[DFT-PBEsol] HfAl (Imma): DOS within ~0.4 eV of E_F = 0.528 states/eV per atom, ΔE relative to the P6̄m2 configuration = -154.1 meV/atom
[Stillinger-Weber (force field)] Cd₇SSe₂Te₄ (Cm), -1.6% biaxial strain in the (001) plane: volume per atom = 30.1 A^3/atom
[DFT-PBE] ordered Sn₀.₂₅Ge₀.₇₅O₂ (Cmmm), -4.5% uniaxial strain along [001], other dimensions held: electron effective mass m* = 0.24 m₀
[PET-OMat-S (machine-learned potential)] Ti₃AlC₂ MAX phase: volume per atom = 12.8 A^3/atom